Simulation summary

At the rev-vdW-DF2//r2SCAN+rVV10 level, initially bare β-Si3N4(10-10), after adsorbing 13.6 Cl per nm² (1.32 nm² cell) (remark: a rebuilt layer, which a real surface needn't reach) shows a ΔE_vac vs. the unmodified surface (referenced to the potential deep in the slab) of 0.11 eV. According to HSE06//r2SCAN+rVV10, Ge(111):H, one H on each top Ge atom, after substituting I for 4.8 H per nm² (1.25 nm² slab cell) (remark: r2SCAN+rVV10 missed its lab check on level shifts) has a ΔE_vac vs. the unmodified surface (referenced to the potential deep in the slab) of 0.80 eV. According to RPBE//r2SCAN+rVV10, initially bare Si(100), with buckled dimers (p(2×2)), after adsorbing 13.5 H per nm² (1.18 nm² cell) (remark: a rebuilt layer, which a real surface needn't reach; r2SCAN+rVV10 missed its lab check on level shifts) has a ΔE_vac vs. the unmodified surface (referenced to the potential deep in the slab) of -0.28 eV. At the HSE06//r2SCAN+rVV10 level, S-exchanged, initially bare w-ZnO(10-10) (4.5 O nm⁻² replaced) (1.34 nm² slab cell) shows a ΔE_vac vs. the unmodified surface (referenced to the potential deep in the slab) of 0.74 eV. According to RPBE//r2SCAN+rVV10, Cl-passivated Si0.5Ge0.5(100)-2×1 (1 Cl/dimer atom) at an added O coverage of 1.6 atoms nm⁻² (1.23 nm² slab cell) (remark: a rebuilt layer, which a real surface needn't reach; one random arrangement of the alloy; r2SCAN+rVV10 missed its lab check on level shifts) has a ΔE_vac vs. the unmodified surface (referenced to the potential deep in the slab) of 0.03 eV. According to HSE06//r2SCAN+rVV10, Cl-substituted α-quartz SiO2(0001) (3.5 O nm⁻² removed from the clean siloxane surface, 2 Cl added per O removed) (1.44 nm² slab cell) (remark: a rebuilt layer, which a real surface needn't reach) has a ΔE_vac vs. the unmodified surface (referenced to the potential deep in the slab) of 0.24 eV. According to r2SCAN+rVV10, HF-adsorbed fluorinated m-ZrO2(-111) (rearranged, with surface F, 6.0 HF/nm²) (1.33 nm² slab cell) (remark: a rebuilt layer, which a real surface needn't reach) has a ΔE_vac vs. the unmodified surface (referenced to the potential deep in the slab) of -0.34 eV. According to HSE06//r2SCAN+rVV10, initially bare MgO(100), after replacing 2.8 O per nm² by 2 Cl each (1.41 nm² slab cell) (remark: a rebuilt layer, which a real surface needn't reach) has a ΔE_vac vs. the unmodified surface (referenced to the potential deep in the slab) of 2.44 eV. According to HSE06//r2SCAN+rVV10, AlN(10-10), with one OH on each top Al and one H on each top N, after replacing 1.1 OH per nm² by F (0.93 nm² slab cell) (remark: the starting surface has a lower form) has a ΔE_vac vs. the unmodified surface (referenced to the potential deep in the slab) of 0.24 eV. At the rev-vdW-DF2//r2SCAN+rVV10 level, a reconstruction of the F-bearing fluorinated (-111) facet of m-HfO2, with 2.3 O removed per nm² and 2 F put in place of each (1.31 nm² slab cell) (remark: a rebuilt layer, which a real surface needn't reach) shows a ΔE_vac vs. the unmodified surface (referenced to the potential deep in the slab) of -0.83 eV. According to RPBE//r2SCAN+rVV10, the hydroxylated (010) face of beta-Ga2O3, originally bearing 5.8 terminal and 5.8 bridging OH per square nanometer, of which 2.9 per square nanometer are replaced by bromine (1.37 nm² slab cell) has a ΔE_vac vs. the unmodified surface (referenced to the potential deep in the slab) of 0.89 eV. According to rev-vdW-DF2//r2SCAN+rVV10, initially bare bixbyite In2O3(111), after replacing 0.6 O per nm² by 2 Br each (1.78 nm² cell) has a ΔE_vac vs. the unmodified surface (referenced to the potential deep in the slab) of 0.19 eV.